| Crystal | Case | Method | Saddle-point distance R(Si···N) of the bond formed in the reaction [Å] | Saddle-point distance R(H···O) of the bond formed in the reaction [Å] | H–H separation in the transition state (bond formed in the reaction) [Å] | TS bond length of the scissile N-H bond [Å] | TS bond length of the scissile O-H bond [Å] | TS bond length of the scissile Si-H bond [Å] |
|---|---|---|---|---|---|---|---|---|
| (101) face of α-cristobalite (SiO2) bearing 4.9 single silanols (≡Si–OH) per square nanometre | reaction O-SiH3* + MeNH2 → O-SiH2(NHMe)* + H2 (co-reactant's ligand exchange; following O-H* + SiH3(NiPr2) → O-SiH3* + HNiPr2; the grafted Si is bonded to one O of the surface), 1.63 nm² cell | r2SCAN+rVV10 | 1.86 | 1.70 | 0.94 | 1.05 | 1.29 | 1.88 |